Simulation summary

Compound	Space group	Case	Functional	Result
K2Mg2PSb	P4mm, No. 99	-	GGA-PBEsol	calculated band gap 1.14 eV
vanadium chromium carbide (VCrC)	P3m1, No. 156	-	HSE	bulk modulus 276 GPa
ZrNb2CN2	Imm2, No. 44	-	PBEsol+DMFT	largest lasting moment of a d shell in the paramagnet 0.082 μB; largest instantaneous moment of a d shell 1.628 μB; mass enhancement of the quasiparticles 1.080
hexagonal-diamond germanium	-	+1% uniaxial strain along [1-100]	r²SCAN	calculated band gap 0.00 eV